First-principles data

| Crystal | System | Functional | Remark | Result |
|---|---|---|---|---|
| low-density amorphous structure of InGaZnO4 at 5.53 grams per cubic centimetre | Ga atom (bonded to 4 O at 1.85 to 1.91 Å), defect-free, quenched sample 1 | HSE06 on r2SCAN geometries | such values missed their lab check; a learned potential made the glass | ⁷¹Ga quadrupole coupling constant (C_Q) 14.5 MHz |
| bare W(100) | one impact of a neutral 15 eV He atom, incident along the normal, on a line that passes 1.19 Å from W at the top and 1.11 Å from W 1.5 Å below the top, slab at 0 K, depths below the host's highest atom, negative above it | r2SCAN molecular dynamics | one trajectory, not a mean | instantaneous slab kinetic energy (t = 0.5 fs) 0.00 eV; instantaneous slab kinetic energy (t = 2.9 fs) 0.00 eV; instantaneous slab kinetic energy (t = 5.3 fs) 0.00 eV; instantaneous slab kinetic energy (t = 7.8 fs) 0.00 eV; instantaneous slab kinetic energy (t = 10.4 fs) 0.01 eV; instantaneous slab kinetic energy (t = 13.5 fs) 0.11 eV |
| chlorinated (-111) facet of m-HfO2 carrying 9.2 Cl per square nanometre | reaction Hf* + 4 Cl* + 2 HBr(g) → Hf vacancy + HfCl2Br2(g) + 2 HCl(g) at a top Hf atom (originally bonded to 4 O and 3 Cl), 1.31 nm² cell | rev-vdW-DF2//r2SCAN+rVV10 | r2SCAN+rVV10 missed its lab check on which materials etch; includes the strain of a crowded layer; may include a rearrangement of the surface | ΔE_overall per atom removed 0.80 eV |
| a free-standing (-111) film of 5 cation layers cut from monoclinic (P21/c) Hf0.5Zr0.5O2 | Hf and Zr in alternate planes, with 2 × (O replaced by 2 F) on each face per 44 Å² cell | r2SCAN+rVV10 | not checked against measurements | average metal–oxygen bond distance for O bonded to 3 cations on the side with the higher vacuum level 2.07 angstrom; mean net atomic charge from Bader analysis for oxygen bonded to 3 cations at the surface with the higher vacuum energy level -1.29 e; average metal–oxygen bond distance for O bonded to 4 cations on the side with the higher vacuum level 2.20 angstrom; mean net atomic charge from Bader analysis for oxygen bonded to 4 cations at the surface with the higher vacuum energy level -1.36 e |
| O-doped Ir(100) (one substitutional dopant, site 1.8 Å below the surface) | O relaxes off the site | BEEF-vdW on rescaled rev-vdW-DF2 geometries | the same calculation in rev-vdW-DF2 missed its lab check on pure metals; the real surface reconstructs, unlike this one; metastable, as the impurity lies over 1 eV lower away from the site | reaction energy for substituting O for Ir, consuming H2O(g) and releasing H2(g) and Ir(s) 4.23 eV; segregation energy relative to the equivalent site 3.8 Å below the surface (negative if this site is favored) -0.17 eV |
| dissociation of adsorbed HCN into adsorbed CH and N on Mo(110) | - | non-spin-polarized r2SCAN+rVV10//rev-vdW-DF2 in VASP | the same calculation in rev-vdW-DF2 missed its lab check; these minima needn't be the lowest | forward activation energy from the local minimum immediately preceding the transition state 0.622 eV; barrier of the reverse reaction from the nearest minimum on the product side of the transition state 1.730 eV |
| a single Co adatom on one layer of pseudomorphic Mo on Ta(110) | - | transition-state theory on r2SCAN+rVV10 | not checked against measurements; the added element's arrangement is assumed; the prefactor is assumed, and may be tenfold off | exchange frequency per pathway with a surface atom at 25 °C 0.0012 s⁻¹; exchange frequency per pathway with a surface atom at 100 °C 1.3 s⁻¹; exchange frequency per pathway with a surface atom at 250 °C 3800 s⁻¹; exchange frequency per pathway with a surface atom at 400 °C 320000 s⁻¹ |
| reaction Rh(acac)(CO)2* → Rh(CO)2* + acac* on Rh(111) precovered with 10.2 Si per nm² | 1.57 nm² cell, acac: acetylacetonate | RPBE//rev-vdW-DF2 | - | energy barrier for the surface reaction from the adsorbed initial state 0.32 eV; saddle-point energy with respect to the gaseous reactant -1.27 eV |
| SiCl2I(ads) → SiCl2(ads) + I(ads) on Si-terminated IrSi(011) (axes b < a < c) | - | RPBE//rev-vdW-DF2 | - | energy barrier for the surface reaction from the adsorbed initial state 0.17 eV |
| one Bi atom on defect-free freestanding single-layer 1H-TaS2 | - | rev-vdW-DF2 | not checked against measurements | through-plane migration barrier across the sheet from the landing site 5.70 eV |
| alpha-quartz silicon dioxide | Ga_Si–N_O center, charge +1, spin 1/2, about C1 symmetry, nucleus: O with 1 N at 1.33 Å and 1 Si at 1.73 Å, 1.33 Å from the atom with the most spin | PBEsol on HSE06 geometries | - | isotropic ¹⁷O hyperfine constant A_iso -15.0 MHz; anisotropic ¹⁷O hyperfine coupling constant b (A∥ = a + 2b) -49.8 MHz; nuclear quadrupole coupling constant of ¹⁷O -12.4 MHz; local spin population from Voronoi analysis 0.286 electrons |
| the gas-phase dissociative ionization e⁻ + FNO2 → FNO⁺ (as loosely held pieces) + O + 2 e⁻ | - | ωB97M-V//ωB97X-D3(BJ) | not checked against measurements | thermodynamic threshold energy at 0 K 14.72 eV |